DFT results

PET-OMat-S+D3(BJ) (machine-learned potential) predicts that TeAsCl in P63mc has an E_form of -0.45 eV per atom.
DFT (r2SCAN) predicts that a neutral Ga-on-P antisite (next to 4 Ga) in InGa2Al3P6 in P3m1 (48-atom cell, from the pure elements) (remark: doubtful) has an energy of formation of 2.46 eV.
DFT (PBEsol) predicts that CsMgP in P4/nmm has a CBM effective mass of 0.42 m_0.
hybrid DFT (HSE06) predicts that a neutral Cu-on-Ag antisite in AgCu6 in R-3 (28-atom cell) has a N(E) within ~0.4 eV of EF of 0.229 states/eV per atom.
vdW-DF2 gives a sheet of Ge2MgO6Sn in R3, No. 146 (1 layer) (remark: doubtful: this method may have relaxed the cell to another structure than the given one) a cleaving energy of 0.23 J m-2.
r²SCAN+D3(BJ) gives a sheet of GeSeTe in C2/m, No. 12 (2 layers) an electron work function of 4.71 eV.
hybrid DFT (HSE06) predicts that a Ti_{La} center in BiLaRb2S4 in P2/m, No. 10 (1 in 4) (remark: doubtful) has a calculated widest band gap in the vicinity of the Fermi level of 2.112 eV.
PET-OMat-S (machine-learned potential) predicts that Mo12PbSn3 in Fm-3, No. 202 has a polycrystalline transverse sound velocity of 3.030 km/s and a ΘD (elastic) of 393.0 K.
DFT (PBEsol) predicts that a (100)-oriented surface of CGe2Mn2Zr2 in I4/mmm, No. 139 (3.8 Å film) has a calculated bandgap of 0.00 eV.
DFT (r2SCAN) gives the (010) surface of RuRh2Co2Al5 in Cm (6.2 Å film) a mean distance to the closest neighbouring atom of 2.477 Å, a height difference between the highest and lowest nuclei in the film of 4.226 Å and a minimum interatomic distance of 2.399 Å.
hybrid DFT (HSE06) predicts that a (010)-oriented surface of AgCl7Rb2 in C2/m, No. 12 (6.9 Å film) has a mean distance to the closest neighbouring atom of 2.493 Å, a height difference between the highest and lowest nuclei in the film of 6.533 Å and a minimum interatomic distance of 2.280 Å.
r²SCAN+SOC predicts that PdPtRhSn in Pmmm, No. 47 has a N(E) within ~0.4 eV of EF of 0.743 states/eV per atom.
DFT (r2SCAN) predicts that TiWRu6Al4 in Pmmm has a calculated bandgap of 0.00 eV.
DFT (PBEsol) predicts that a (110)-oriented surface of HfInScZn in P4mm, No. 99 (6.7 Å film) has a calculated bandgap of 0.00 eV.
DFT (PBEsol) predicts that the (101) surface of V5GaGe2 in I4/mcm (4.3 Å film) has a surface energy per unit area of 2.14 J m-2.
DFT (r2SCAN) predicts that an As_{O} center (2-fold site) in MgO6V2 in C2/m, No. 12 (1 in 36) (remark: doubtful: it includes the strain energy of another functional's geometry) has a substitutional energy of 5.81 eV.
HISS+SOC gives the (010) surface of Y2IrNi in P21/m (8.1 Å film) an electron work function of 3.32 eV.
mTASK gives a (101)-oriented surface of I6PdRb2 in I4/m, No. 87 (12.7 Å film) an EA of 4.82 eV.
DFT (r2SCAN) predicts that a (10-11)-oriented surface of hexagonal Si2Y (13.1 Å film) has a mean distance to the closest neighbouring atom of 2.559 Å, a height difference between the highest and lowest nuclei in the film of 11.57 Å and a minimum interatomic distance of 2.340 Å.
hybrid DFT (HSE06) predicts that a (001)-oriented surface of Mo4V in C2/m, No. 12 (5.3 Å film) has a calculated bandgap of 0.00 eV.
HISS+SOC predicts that a (010)-oriented surface of AlTa3 in Cmcm, No. 63 (4.7 Å film) (remark: doubtful: it includes the strain energy of another functional's geometry) has a surface energy per unit area of 2.72 J m-2.
BEEF-vdW gives a v_{Co}× center (next to 4 Co and 8 Ni) in Co2Cu2Ni3 in I4mm, No. 107 (35-atom cell) a N(E) within ~0.4 eV of EF of 1.012 states/eV per atom, a DOS spin polarization near EF of -62.99 %, a net μ_spin per cell of 23.59 Bohr magnetons and a maximum local spin moment of 1.743 Bohr magnetons.
hybrid DFT (HSE06) gives Hf4O in Fdd2, No. 43 a calculated bandgap of 0.00 eV.
hybrid DFT (HSE06) gives a (110)-oriented surface of Au3Ca2Sr in P4/mmm, No. 123 (5.1 Å film) an electron work function of 2.49 eV.